Relaxed structures from a DFT study of an extra B atom in amorphous Ti60Ni40

They can include metastable forms, forms that only their symmetry keeps from distorting, and reference structures, such as a clean host or a free molecule. Many lattices were held, and may come from another functional. Learned potentials proposed many of the starting structures, and made any amorphous part.

A cell of the glass with one added B atom (1 B, 40 Ni and 60 Ti atoms), relaxed in r2SCAN:
101
Lattice="11.1372 -0.1188 0.293 -0.1217 11.3983 0.036 0.2912 0.0345 11.2506" pbc="T T T"
Ti 7.074 0.51 0.34
Ti 0.284 6.49 0.292
Ni 4.658 6.009 0.465
Ti 0.927 2.663 0.728
Ti 6.214 7.928 0.651
Ti 2.79 4.636 0.825
Ti 4.575 10.452 0.79
Ti 0.562 9.219 1.153
Ni 8.803 5.735 1.347
Ti 2.913 7.616 1.333
Ti 9.008 8.066 1.459
Ni 0.615 0.41 1.776
Ti 3.378 1.629 1.842
Ni 5.042 3.727 1.777
Ti 7.926 2.995 1.89
Ni 2.53 10.304 1.988
Ti 9.242 10.81 2.089
Ni 5.75 1.308 2.243
Ni 6.792 9.975 2.255
Ti 10.527 4.478 2.403
Ni 6.512 5.545 2.354
Ni 9.894 1.776 2.502
Ni 4.545 8.75 2.778
Ti 4.335 5.878 3.101
Ni 2.882 3.569 3.221
Ti 1.682 5.78 3.326
Ti 10.552 7.152 3.284
Ti 6.683 7.714 3.508
Ti 7.566 0.642 3.74
Ti 0.553 2.732 3.704
Ni 11.017 9.674 3.69
Ti 4.341 10.986 3.73
Ti 8.333 5.283 3.771
Ti 1.806 0.299 3.886
Ti 6.042 3.298 3.973
Ti 1.993 8.704 4.108
Ni 8.995 3.018 4.277
Ti 8.771 9.307 4.485
Ni 6.272 9.902 4.662
Ti 10.093 0.429 4.864
Ti 4.319 7.895 5.08
Ti 3.55 2.108 5.175
Ni 3.82 4.738 5.204
Ti 10.767 5.109 5.214
Ni 5.707 0.912 5.324
Ni 8.708 6.955 5.442
Ti 6.062 5.779 5.484
Ni 1.639 3.866 5.593
Ni 11.163 7.716 5.588
Ni 0.51 10.288 5.722
Ti 7.756 2.079 6.241
Ni 10.382 2.739 6.281
Ti 2.182 6.191 6.312
Ti 2.908 10.668 6.28
Ti 1.2 1.526 6.43
Ni 5.42 3.293 6.352
Ti 8.451 4.441 6.478
Ti 6.905 8.323 6.518
Ni 5.13 10.09 6.747
Ti 7.557 10.985 6.684
Ti 9.704 9.28 7.137
Ni 10.12 0.463 7.307
Ni 4.611 5.556 7.453
Ti 9.989 6.637 7.533
Ti 1.457 8.37 7.478
Ni 7.409 6.308 7.635
Ti 5.168 1.103 7.714
Ti 0.237 4.399 7.696
Ti 4.314 7.97 7.702
Ti 3.197 3.531 7.879
Ni 2.778 0.999 8.356
Ti 6.452 3.826 8.418
Ti 0.641 10.721 8.363
Ti 9.212 2.381 8.571
Ni 8.009 8.604 8.81
Ni 8.655 4.747 9.023
Ni 0.498 6.479 9.048
Ti 3.364 10.124 9.026
Ni 7.049 1.129 9.08
Ti 0.655 2.068 9.143
Ti 6.151 9.967 9.274
Ti 8.916 10.968 9.333
Ti 5.977 6.672 9.448
Ti 2.913 6.408 9.499
Ni 4.522 4.53 9.774
Ni 1.693 4.386 9.895
Ti 10.534 8.591 9.988
Ni 4.707 0.578 10.125
Ti 8.773 6.779 10.185
Ni 1.762 8.463 10.159
Ni 3.092 2.488 10.343
Ni 4.405 8.286 10.405
Ni 7.944 2.8 10.588
Ti 10.286 4.12 10.708
Ti 2.166 0.21 10.905
Ti 5.452 2.629 10.964
Ni 8.135 9.627 11.194
Ni 10.816 10.676 11.172
Ti 10.014 1.452 11.335
Ti 7.172 4.939 11.289
B 2.986 9.529 11.273

A cell of the glass after its guest was taken out (40 Ni and 60 Ti atoms), relaxed in r2SCAN:
100
Lattice="11.1372 -0.1188 0.293 -0.1217 11.3983 0.036 0.2912 0.0345 11.2506" pbc="T T T"
Ti 7.002 0.457 0.312
Ti 0.296 6.5 0.289
Ni 4.659 6.052 0.507
Ti 6.27 7.97 0.622
Ti 0.934 2.63 0.733
Ti 4.457 10.365 0.749
Ti 2.771 4.664 0.814
Ti 0.542 9.205 1.236
Ni 8.826 5.69 1.341
Ti 2.872 7.628 1.287
Ti 9.009 8.026 1.479
Ni 0.62 0.382 1.753
Ti 3.397 1.633 1.824
Ni 5.04 3.725 1.769
Ti 7.925 2.968 1.869
Ni 2.511 10.328 2.045
Ti 9.232 10.807 2.069
Ni 5.751 1.301 2.23
Ni 6.761 9.981 2.226
Ni 6.523 5.54 2.35
Ti 10.564 4.472 2.417
Ni 9.918 1.788 2.483
Ni 4.511 8.746 2.734
Ti 4.333 5.881 3.087
Ni 2.849 3.574 3.207
Ti 1.696 5.805 3.346
Ti 10.539 7.123 3.298
Ti 6.666 7.705 3.493
Ti 7.565 0.644 3.732
Ti 0.544 2.74 3.726
Ni 10.996 9.673 3.731
Ti 4.356 10.969 3.701
Ti 8.336 5.26 3.776
Ti 1.793 0.329 3.881
Ti 6.046 3.302 3.964
Ti 1.991 8.697 4.093
Ni 9.001 3.005 4.274
Ti 8.748 9.304 4.464
Ni 6.273 9.896 4.653
Ti 10.079 0.43 4.869
Ti 4.304 7.899 5.064
Ti 3.546 2.124 5.168
Ni 3.811 4.743 5.195
Ti 10.766 5.107 5.224
Ni 5.699 0.917 5.305
Ni 8.707 6.947 5.447
Ti 6.051 5.78 5.489
Ni 1.632 3.876 5.622
Ni 11.164 7.717 5.594
Ni 0.534 10.296 5.722
Ti 7.757 2.087 6.238
Ni 10.375 2.752 6.297
Ni 5.415 3.297 6.349
Ti 2.182 6.188 6.326
Ti 2.916 10.687 6.263
Ti 1.208 1.536 6.439
Ti 8.447 4.457 6.502
Ti 6.929 8.319 6.516
Ni 5.137 10.086 6.739
Ti 7.544 10.99 6.672
Ti 9.708 9.299 7.113
Ni 10.133 0.47 7.313
Ti 1.509 8.38 7.444
Ni 4.604 5.53 7.46
Ti 9.988 6.665 7.537
Ti 4.358 7.949 7.644
Ti 5.153 1.099 7.699
Ti 0.216 4.409 7.723
Ni 7.385 6.306 7.659
Ti 3.191 3.536 7.907
Ni 2.78 0.987 8.365
Ti 6.428 3.827 8.427
Ti 0.672 10.719 8.358
Ti 9.202 2.376 8.587
Ni 8.018 8.604 8.823
Ni 8.648 4.735 9.038
Ni 0.521 6.491 9.032
Ti 3.323 10.018 8.987
Ni 7.027 1.116 9.075
Ti 0.663 2.065 9.162
Ti 6.143 9.976 9.267
Ti 8.927 10.963 9.324
Ti 2.901 6.544 9.535
Ti 5.954 6.689 9.469
Ni 4.486 4.574 9.811
Ni 1.71 4.411 9.882
Ti 10.565 8.574 9.979
Ni 4.69 0.522 10.123
Ti 8.789 6.769 10.181
Ni 3.078 2.486 10.339
Ni 1.762 8.696 10.297
Ni 4.459 8.311 10.424
Ni 7.931 2.777 10.602
Ti 10.286 4.085 10.736
Ti 2.241 0.179 10.895
Ti 5.436 2.627 10.931
Ni 10.929 10.63 11.145
Ni 8.261 9.643 11.207
Ti 10.006 1.382 11.325
Ti 7.158 4.943 11.283

A cell of the glass with one added B atom (1 B, 40 Ni and 60 Ti atoms), relaxed in r2SCAN:
101
Lattice="11.1372 -0.1188 0.293 -0.1217 11.3983 0.036 0.2912 0.0345 11.2506" pbc="T T T"
Ti -0.022 6.72 0.146
Ti 7.129 0.397 0.273
Ti 3.389 4.413 0.69
Ti 4.574 10.311 0.744
Ti 1.061 2.692 0.767
Ti 6.023 7.693 0.782
Ti 2.827 7.525 1.217
Ti 0.555 9.267 1.245
Ni 1.279 5.161 1.339
Ni 8.629 5.899 1.394
Ti 8.968 8.251 1.402
Ni 0.672 0.42 1.741
Ti 3.504 1.557 1.821
Ti 7.858 2.93 1.804
Ni 5.215 3.391 1.898
Ni 2.579 10.299 2.028
Ti 9.256 10.903 2.032
Ni 5.849 1.072 2.22
Ni 6.813 9.913 2.2
Ti 10.319 4.464 2.421
Ni 9.989 1.868 2.46
Ni 6.659 5.23 2.525
Ni 4.517 8.645 2.673
Ti 4.512 5.818 2.879
Ni 2.894 3.626 3.118
Ti 10.603 7.134 3.245
Ti 6.801 7.656 3.472
Ti 1.861 5.931 3.55
Ti 0.591 2.847 3.697
Ni 11.02 9.704 3.729
Ti 4.369 10.902 3.722
Ti 7.62 0.618 3.761
Ti 1.827 0.37 3.854
Ti 8.419 5.344 3.927
Ti 6.245 3.213 4.104
Ti 2.025 8.772 4.149
Ni 9.003 2.998 4.306
Ti 8.81 9.322 4.431
Ni 6.314 9.843 4.598
Ti 10.12 0.492 4.854
Ti 3.601 2.18 5.038
Ti 4.355 7.822 4.951
Ni 3.86 4.815 5.126
Ni 5.727 0.913 5.29
Ti 10.809 5.176 5.255
Ti 6.109 5.745 5.445
Ni 8.764 7.016 5.511
Ni 1.682 3.932 5.583
Ni 11.188 7.761 5.577
Ni 0.553 10.371 5.708
Ti 2.934 10.744 6.247
Ni 10.433 2.778 6.271
Ti 1.257 1.605 6.426
Ti 7.81 2.031 6.367
Ni 5.442 3.327 6.376
Ti 2.248 6.188 6.398
Ti 8.521 4.411 6.541
Ti 6.916 8.317 6.481
Ni 5.14 10.089 6.648
Ti 7.576 10.972 6.642
Ti 9.76 9.343 7.097
Ni 10.155 0.529 7.317
Ni 4.64 5.613 7.399
Ti 1.478 8.421 7.43
Ni 7.448 6.294 7.633
Ti 10.011 6.664 7.585
Ti 4.308 8.007 7.601
Ti 5.198 1.121 7.678
Ti 0.319 4.385 7.74
Ti 3.258 3.563 7.866
Ti 0.675 10.794 8.347
Ni 2.834 1.002 8.356
Ti 6.5 3.916 8.45
Ti 9.306 2.417 8.669
Ni 8.08 8.611 8.695
Ni 0.501 6.489 9.024
Ti 3.304 10.053 8.952
Ni 7.094 1.179 9.062
Ni 8.726 4.807 9.094
Ti 0.784 2.118 9.191
Ti 6.171 9.991 9.196
Ti 8.934 10.959 9.334
Ti 5.995 6.846 9.398
Ti 2.877 6.545 9.479
Ni 4.573 4.689 9.746
Ti 10.553 8.659 9.913
Ni 1.786 4.424 9.985
Ni 4.749 0.455 10.091
Ni 3.212 2.49 10.301
Ti 8.678 6.818 10.269
Ni 1.762 8.729 10.301
Ni 4.386 8.334 10.382
Ni 7.957 2.918 10.623
Ti 10.359 4.107 10.782
Ti 2.314 0.191 10.905
Ti 5.574 2.491 10.863
Ni 7.854 9.443 11.047
Ni 10.982 10.68 11.141
B 4.676 6.344 11.205
Ti 10.088 1.44 11.306
Ti 6.777 5.021 11.365

A cell of the glass with one added B atom (1 B, 40 Ni and 60 Ti atoms), relaxed in r2SCAN:
101
Lattice="11.0849 0.1076 0.2985 0.1079 11.3966 0.0946 0.3033 0.095 11.3485" pbc="T T T"
Ti 4.64 6.013 0.271
Ni 0.875 10.148 0.342
Ni 1.006 2.688 0.417
Ti 8.335 4.675 0.354
Ti 2.35 0.541 0.572
Ti 1.744 5.608 0.733
Ti 3.533 3.177 0.798
Ni 7.026 6.503 1.039
Ni 5.337 8.36 1.038
Ti 10.111 6.638 1.465
Ti 5.554 1.155 1.627
Ti 10.635 1.018 1.72
Ni 8.273 2.659 1.804
Ni 3.298 7.316 1.931
Ti 10.472 4.031 1.969
Ti 1.13 8.319 1.99
Ti 8.029 8.36 2.018
Ti 5.914 4.225 2.106
Ti 3.864 9.864 2.258
Ni 3.602 5.034 2.413
Ni 10.059 9.691 2.352
Ti 8.13 11.415 2.488
Ni 1.289 10.658 2.705
Ni 6.187 9.916 2.801
Ni 3.054 0.819 2.927
Ti 1.796 3.07 2.965
Ti 8.216 5.467 3.198
Ti 5.64 7.082 3.2
Ni 4.405 2.707 3.277
Ti 1.344 5.892 3.503
Ti 7.085 2.607 3.858
Ni 0.874 1.183 4.094
Ni 10.434 5.024 4.247
Ti 9.901 7.646 4.231
Ti 5.178 0.36 4.312
Ti 9.896 2.537 4.29
Ti 3.198 7.719 4.296
Ni 1.012 8.565 4.455
Ti 10.337 10.718 4.513
Ti 3.848 4.647 4.673
Ni 8.352 0.73 4.833
Ni 6.505 4.893 4.759
Ti 7.561 9.613 4.77
Ni 4.869 9.296 4.897
Ti 2.526 10.61 4.85
Ni 7.501 7.163 5.166
Ti 2.944 1.88 5.524
Ni 5.347 2.837 5.553
Ti 0.985 3.87 5.576
Ti 5.205 6.83 5.99
Ti 8.892 5.25 6.13
Ti 0.324 6.615 6.221
Ni 6.414 0.501 6.335
Ni 2.666 6.296 6.351
Ti 0.272 9.476 6.524
Ti 10.939 1.161 6.636
Ti 8.013 2.507 6.657
Ni 4.272 10.999 6.803
Ti 3.081 8.762 6.93
Ti 8.961 8.158 6.956
Ti 8.595 11.025 7.132
Ti 6.253 4.622 7.19
Ti 6.178 9.144 7.18
Ni 1.837 11.186 7.277
Ti 3.515 4.359 7.354
Ti 4.827 1.969 7.628
Ni 1.77 2.237 7.598
Ni 1.3 4.81 8.02
Ni 7.356 6.817 8.017
Ti 10.628 3.383 8.268
Ni 9.997 5.971 8.383
Ti 4.63 6.742 8.632
Ni 9.146 1.502 8.708
Ni 10.463 10.801 8.768
Ni 6.843 2.29 8.886
Ti 1.659 7.015 8.852
Ni 10.676 8.384 8.888
Ni 4.281 9.289 8.879
Ti 6.35 11.157 8.935
Ti 8.281 4.23 9.024
Ti 3.235 0.271 9.076
Ni 8.239 9.25 9.099
Ti 1.518 9.75 9.343
Ti 5.117 4.028 9.578
B 8.615 11.096 9.649
Ti 0.398 0.948 9.725
Ti 2.429 2.986 9.721
Ni 3.011 5.331 9.953
Ni 6.793 5.744 10.107
Ti 6.294 8.254 10.117
Ti 9.042 7.241 10.291
Ti 5.093 1.407 10.544
Ti 11.152 5.12 10.56
Ni 10.156 2.887 10.937
Ni 0.595 7.888 10.887
Ti 8.18 1.428 11.043
Ti 3.323 8.375 11.013
Ni 4.739 10.434 11.09
Ti 9.993 10.002 11.186
Ni 6.605 3.347 11.314
Ti 7.144 10.405 11.587

A cell of the glass with one added B atom (1 B, 40 Ni and 60 Ti atoms), relaxed in r2SCAN:
101
Lattice="11.0849 0.1076 0.2985 0.1079 11.3966 0.0946 0.3033 0.095 11.3485" pbc="T T T"
Ni 1.048 10.136 0.275
Ni 1.003 2.692 0.447
Ti 6.735 10.254 0.351
Ti 2.376 0.605 0.64
Ti 3.623 3.132 0.795
Ti 1.749 5.475 0.788
Ni 7.041 6.516 0.945
Ni 5.289 8.308 0.938
Ti 10.085 6.663 1.477
Ti 5.59 1.119 1.656
Ti 10.649 0.964 1.765
Ni 8.215 2.662 1.757
Ti 5.992 4.155 1.933
Ni 3.233 7.25 1.855
Ti 1.106 8.294 1.899
Ti 10.401 4.021 1.996
Ti 8.008 8.385 2.032
Ti 3.834 9.789 2.199
Ni 3.632 5.014 2.391
Ti 8.06 0.148 2.537
Ni 10.087 9.646 2.497
Ni 1.296 10.656 2.687
Ni 6.19 9.781 2.843
Ni 3.129 0.804 2.95
Ti 1.751 3.019 2.896
Ti 5.511 7.012 3.001
Ti 8.155 5.524 3.065
Ni 4.487 2.723 3.249
Ti 1.127 5.852 3.468
Ti 7.117 2.6 3.942
Ni 0.938 1.162 4.115
Ti 3.088 7.627 4.237
Ti 9.832 2.42 4.303
Ni 10.222 5.01 4.331
Ti 9.761 7.798 4.328
Ni 0.942 8.603 4.305
Ti 5.256 0.27 4.361
Ni 6.277 4.948 4.544
Ti 3.651 4.558 4.636
Ti 10.276 10.946 4.569
Ni 7.226 7.506 4.693
Ni 4.876 9.142 4.842
Ti 7.664 9.864 4.842
Ti 2.548 10.541 4.797
B 8.139 0.717 4.894
Ti 2.982 1.816 5.486
Ni 5.291 2.795 5.513
Ti 1.082 3.758 5.561
Ti 5.213 6.685 5.948
Ti 8.34 5.665 5.984
Ni 6.535 0.588 6.347
Ni 2.519 6.236 6.256
Ti 11.155 6.579 6.489
Ti 8.168 2.419 6.633
Ni 9.966 4.006 6.594
Ti 11.081 1.162 6.736
Ti 11.314 9.466 6.739
Ti 3.109 8.691 6.83
Ni 4.335 10.951 6.755
Ti 6.102 9.176 7.027
Ti 6.139 4.355 7.111
Ti 8.735 11.046 7.113
Ti 8.782 8.206 7.206
Ni 1.91 11.06 7.249
Ti 3.451 4.325 7.339
Ti 4.775 1.861 7.635
Ni 1.855 2.117 7.657
Ni 1.185 4.739 7.965
Ni 7.21 6.626 8.013
Ni 9.826 5.892 8.402
Ti 4.686 6.683 8.564
Ti 1.713 6.958 8.628
Ti 10.682 3.173 8.706
Ni 10.536 10.661 8.742
Ni 9.227 1.327 8.814
Ni 6.884 2.116 8.796
Ni 4.266 9.245 8.806
Ti 8.207 4.146 8.918
Ni 10.636 8.262 8.904
Ti 6.339 11.056 8.916
Ti 3.207 0.207 9.132
Ti 1.526 9.616 9.26
Ni 8.364 9.736 9.421
Ti 5.085 3.958 9.542
Ti 0.46 0.799 9.796
Ti 2.434 2.949 9.777
Ni 2.966 5.327 9.917
Ti 6.329 8.296 9.962
Ni 6.79 5.658 10.096
Ti 8.966 7.303 10.352
Ti 5.146 1.34 10.536
Ti 11.174 5.314 10.564
Ni 0.695 7.81 10.817
Ti 3.332 8.257 10.92
Ti 8.185 1.319 11.04
Ni 4.67 10.371 11.048
Ni 10.195 2.775 11.093
Ni 6.673 3.249 11.191
Ti 10.093 9.913 11.25
Ti 4.933 6.063 11.508
Ti 8.709 4.75 11.584

A cell of the glass after its guest was taken out (40 Ni and 60 Ti atoms), relaxed in r2SCAN:
100
Lattice="11.0849 0.1076 0.2985 0.1079 11.3966 0.0946 0.3033 0.095 11.3485" pbc="T T T"
Ti 4.671 6.033 0.243
Ti 8.36 4.71 0.321
Ni 0.981 10.184 0.29
Ni 1.002 2.728 0.407
Ti 6.742 10.286 0.358
Ti 2.356 0.635 0.653
Ti 1.76 5.602 0.746
Ti 3.591 3.214 0.801
Ni 7.061 6.551 1.025
Ni 5.326 8.348 0.991
Ti 10.142 6.622 1.499
Ti 10.599 1.02 1.658
Ti 5.571 1.186 1.657
Ni 8.243 2.655 1.74
Ni 3.293 7.321 1.91
Ti 10.455 4.026 1.972
Ti 5.966 4.241 2.041
Ti 1.135 8.337 1.971
Ti 8.09 8.371 2.056
Ti 3.878 9.862 2.25
Ni 10.102 9.72 2.293
Ni 3.632 5.064 2.422
Ti 8.118 11.43 2.499
Ni 1.337 10.695 2.669
Ni 6.204 9.867 2.841
Ti 1.801 3.087 2.943
Ni 3.134 0.851 2.969
Ti 8.222 5.484 3.196
Ti 5.65 7.116 3.178
Ni 4.472 2.757 3.289
Ti 1.29 5.91 3.497
Ti 7.121 2.618 3.854
Ni 0.902 1.193 4.054
Ti 9.907 2.502 4.275
Ni 10.41 5.007 4.273
Ti 3.196 7.673 4.274
Ti 9.883 7.667 4.329
Ti 5.287 0.298 4.372
Ni 1.039 8.578 4.415
Ti 10.369 10.747 4.45
Ti 3.748 4.615 4.688
Ni 6.399 4.886 4.661
Ni 8.345 0.689 4.848
Ti 7.609 9.567 4.817
Ti 2.548 10.599 4.846
Ni 4.85 9.264 4.897
Ni 7.48 7.132 5.196
Ti 2.943 1.872 5.502
Ni 5.332 2.777 5.551
Ti 0.963 3.844 5.582
Ti 5.178 6.773 6.002
Ti 8.858 5.224 6.138
Ni 2.611 6.287 6.346
Ti 0.252 6.595 6.274
Ni 6.45 0.559 6.455
Ti 11 1.123 6.607
Ti 8.101 2.481 6.657
Ti 11.312 9.523 6.766
Ni 4.274 10.989 6.811
Ti 3.062 8.723 6.906
Ti 6.196 4.471 7.084
Ti 6.102 9.223 7.112
Ti 8.634 10.998 7.125
Ti 8.809 8.113 7.165
Ni 1.86 11.157 7.269
Ti 3.474 4.343 7.355
Ni 1.777 2.222 7.604
Ti 4.761 1.931 7.674
Ni 7.197 6.631 7.903
Ni 1.259 4.797 8.031
Ti 10.601 3.338 8.291
Ni 9.926 5.982 8.455
Ti 4.612 6.746 8.632
Ni 9.216 1.463 8.736
Ni 10.527 10.809 8.697
Ni 6.865 2.202 8.83
Ti 1.613 7.016 8.859
Ni 10.614 8.414 8.905
Ni 4.267 9.279 8.862
Ti 8.235 4.215 8.979
Ti 6.321 11.114 8.994
Ti 3.192 0.232 9.142
Ti 1.504 9.714 9.293
Ni 8.35 9.727 9.357
Ti 5.143 4.043 9.554
Ti 0.436 0.959 9.708
Ti 2.47 2.987 9.741
Ni 3.021 5.347 9.953
Ti 6.375 8.308 9.995
Ni 6.834 5.792 10.098
Ti 9.056 7.339 10.371
Ti 5.084 1.418 10.546
Ti 11.148 5.118 10.564
Ni 10.142 2.855 10.947
Ni 0.563 7.93 10.899
Ti 8.156 1.36 11.003
Ti 3.333 8.357 10.99
Ni 4.692 10.422 11.095
Ti 10.02 10.129 11.152
Ni 6.659 3.323 11.255

A cell of the glass after its guest was taken out (40 Ni and 60 Ti atoms), relaxed in r2SCAN:
100
Lattice="11.0849 0.1076 0.2985 0.1079 11.3966 0.0946 0.3033 0.095 11.3485" pbc="T T T"
Ti 4.661 5.941 0.198
Ni 1.006 10.141 0.271
Ti 6.726 10.222 0.294
Ni 1.01 2.694 0.438
Ti 2.386 0.582 0.615
Ti 3.637 3.12 0.802
Ti 1.757 5.478 0.774
Ni 5.295 8.275 0.933
Ni 7.045 6.486 0.971
Ti 10.09 6.66 1.504
Ti 5.602 1.063 1.662
Ti 10.659 1.018 1.796
Ni 8.217 2.625 1.783
Ni 3.252 7.233 1.865
Ti 1.14 8.282 1.873
Ti 10.422 4.043 1.994
Ti 6.027 4.093 2.04
Ti 7.994 8.371 2.028
Ti 3.826 9.761 2.201
Ni 3.641 4.99 2.387
Ti 8.211 11.324 2.355
Ni 10.152 9.639 2.538
Ni 1.274 10.667 2.683
Ni 6.165 9.787 2.842
Ni 3.093 0.795 2.928
Ti 1.776 3.041 2.894
Ti 5.525 6.975 3.048
Ti 8.176 5.5 3.088
Ni 4.486 2.674 3.258
Ti 1.155 5.876 3.457
Ti 7.168 2.285 3.919
Ni 0.931 1.19 4.104
Ti 9.896 2.593 4.329
Ti 3.088 7.614 4.258
Ni 0.923 8.637 4.274
Ti 5.109 0.243 4.361
Ni 10.256 5.096 4.357
Ti 9.741 7.869 4.354
Ti 10.246 11.066 4.541
Ti 3.753 4.564 4.642
Ni 6.437 4.802 4.61
Ni 7.229 7.549 4.74
Ni 4.858 9.118 4.84
Ti 7.587 9.923 4.816
Ti 2.481 10.562 4.792
Ti 2.978 1.83 5.497
Ni 5.359 2.734 5.507
Ti 1.135 3.806 5.559
Ti 5.215 6.666 5.945
Ti 8.374 5.705 6.019
Ni 6.51 0.589 6.303
Ni 2.533 6.231 6.266
Ti 11.18 6.648 6.492
Ti 8.176 2.51 6.583
Ti 11.045 1.227 6.729
Ni 10.049 4.104 6.657
Ti 11.256 9.536 6.697
Ti 3.064 8.701 6.826
Ni 4.294 10.925 6.759
Ti 6.087 9.173 7.01
Ti 6.121 4.37 7.127
Ti 8.712 11.146 7.091
Ti 8.767 8.267 7.22
Ni 1.863 11.078 7.249
Ti 3.448 4.314 7.341
Ti 4.774 1.852 7.626
Ni 1.844 2.131 7.656
Ni 1.168 4.743 7.958
Ni 7.22 6.65 8.027
Ni 9.829 5.929 8.417
Ti 4.687 6.661 8.572
Ti 1.718 6.945 8.646
Ni 10.51 10.685 8.723
Ni 9.218 1.351 8.799
Ni 6.885 2.128 8.786
Ti 10.679 3.179 8.759
Ni 4.258 9.209 8.793
Ti 8.208 4.16 8.905
Ni 10.638 8.284 8.889
Ti 6.339 11.058 8.887
Ti 3.208 0.168 9.103
Ti 1.48 9.609 9.265
Ni 8.355 9.748 9.379
Ti 5.089 3.947 9.553
Ti 0.454 0.791 9.818
Ti 2.455 2.918 9.78
Ni 2.971 5.307 9.917
Ti 6.341 8.283 9.943
Ni 6.8 5.657 10.098
Ti 8.976 7.304 10.367
Ti 5.125 1.335 10.521
Ti 11.163 5.323 10.58
Ni 0.667 7.811 10.827
Ti 3.326 8.243 10.911
Ti 8.161 1.299 11.006
Ni 4.666 10.346 11.032
Ni 10.181 2.76 11.121
Ni 6.657 3.255 11.229
Ti 10.024 9.927 11.273
Ti 8.701 4.728 11.607

A cell of the glass with one added B atom (1 B, 40 Ni and 60 Ti atoms), relaxed in r2SCAN:
101
Lattice="11.3532 0.3264 0.0299 0.3239 11.2988 -0.0585 0.0262 -0.0617 11.1392" pbc="T T T"
Ni 1.085 1.783 0.089
Ni 6.906 11.25 0.121
Ti 5.526 4.069 0.223
Ti 2.581 3.79 0.389
Ni 3.889 5.991 0.641
Ti 4.362 1.627 0.781
Ni 8.732 6.719 0.761
Ti 1.941 8.036 0.863
Ti 11.499 10.941 0.904
Ni 4.508 8.315 1.063
Ti 10.299 2.347 1.304
Ti 7.309 9.028 1.416
Ni 9.042 10.768 1.363
Ti 7.193 2.168 1.457
Ni 0.248 6.053 1.492
Ti 4.913 10.479 1.556
Ni 7.217 4.882 1.782
Ti 10.242 8.43 1.763
Ni 0.852 3.64 2.114
Ti 1.927 1.491 2.28
Ti 9.834 4.98 2.309
Ti 5.367 6.348 2.513
Ti 2.434 5.684 2.576
Ti 4.571 3.586 2.69
Ti 2.372 10.041 2.723
B 11.343 0.836 3.085
Ti 8.038 6.992 3.123
Ni 0.983 7.703 3.107
Ti 9.078 0.896 3.294
Ni 8.539 3.275 3.265
Ti 6.941 11.128 3.341
Ni 3.456 7.815 3.432
Ti 5.807 8.832 3.585
Ni 6.423 2.133 3.752
Ni 8.656 9.239 3.808
Ti 4.093 1.045 3.903
Ni 0.392 5.161 3.912
Ti 11.079 10.114 4.001
Ti 10.866 2.985 4.205
Ti 2.283 3.351 4.463
Ti 6.783 4.746 4.462
Ni 4.119 5.223 4.598
Ti 1.574 0.633 4.804
Ti 10.435 7.306 4.783
Ni 1.77 9.047 4.948
Ni 9.261 5.058 5.003
Ti 3.925 10.032 5.202
Ni 4.88 3.038 5.326
Ti 2.05 6.623 5.323
Ni 10.495 0.857 5.405
Ni 8.435 11.352 5.39
Ti 5.005 7.276 5.49
Ti 8.007 2.388 5.634
Ni 6.831 9.591 5.669
Ni 5.761 0.659 5.895
Ti 7.74 7.298 5.871
Ti 9.472 9.514 6.258
Ti 0.193 4.689 6.358
Ni 5.785 5.006 6.658
Ni 0.362 8.088 6.682
Ti 3.551 1.084 6.814
Ni 9.979 3.161 6.818
Ti 0.844 2.013 6.962
Ti 3.114 4.052 6.967
Ti 1.257 10.407 7.058
Ni 2.769 8.454 7.162
Ti 8.203 4.789 7.33
Ni 3.917 6.389 7.348
Ti 5.217 9.417 7.476
Ti 9.668 0.746 7.613
Ti 5.882 2.639 7.616
Ti 9.926 7.242 7.763
Ni 7.823 8.713 8.045
Ti 7.449 11.144 8.032
Ti 1.553 6.439 8.162
Ti 6.164 6.929 8.273
Ni 8.235 2.558 8.473
Ni 10.16 9.865 8.564
Ni 3.184 10.358 8.577
Ni 10.316 4.891 8.725
Ti 1.334 3.937 8.969
Ti 2.272 1.437 9.239
Ni 6.499 4.48 9.17
Ni 4.196 2.844 9.38
Ti 3.992 5.205 9.422
Ni 8.314 6.342 9.392
Ti 4.834 0.39 9.455
Ti 10.672 2.53 9.493
Ni 0.513 11.248 9.453
Ti 0.843 8.786 9.557
Ti 3.683 7.961 9.664
Ni 6.574 2.082 10.116
Ti 6.012 9.276 10.11
Ti 8.795 8.869 10.291
Ti 10.723 6.65 10.385
Ti 8.783 0.712 10.467
Ni 1.781 5.97 10.594
Ti 8.521 4.145 10.688
Ti 2.797 10.544 10.985
Ni 11.246 4.379 11.125
Ti 6.454 6.69 11.055
